Q: What does PBEsol give for Ru at the symmetric Σ9 (221)[1-10] tilt GB in Cu (fcc) (solute coverage 1.3 atoms/nm²) (remark: the same calculation in r2SCAN missed its lab check; the solute's site lies off the boundary plane)?
A: The impurity segregation energy at its preferred segregation site, relative to its preferred site in bulk copper (negative if bound) is 0.01 eV.